Ti₂VS₄Te₂ (space group P3m1) by HSE06+D3(BJ) => calculated bandgap 0.00 eV
CaSn₂S₃ (space group P-3m1) by LDA => me* 0.20 m_e
Al₂Pt (space group Cmc2₁) by LDA => calculated bandgap 0.00 eV [measured: Al2Pt (Fm-3m): band gap 0 eV (a metal, no gap)]
C₂F₃N (space group Cmc2₁), at 3 GPa by rVV10 => me* 1.93 m_e
Sr₂Rh₂GeSi (space group P4mm) by GGA-PBEsol => atomic volume 23.6 Å³ per atom
2H-BaNiO₃ (space group P6₃/mmc) by GGA-PBEsol => ΔEf -1.78 eV per atom
C₁₄H₁₄Cl₂N₂OZn (space group P-1), at 3 GPa by LDA => me* 5.68 m_e
V₃CrC₄ (space group P4/mmm) by HSE => ΔEf -0.23 eV per atom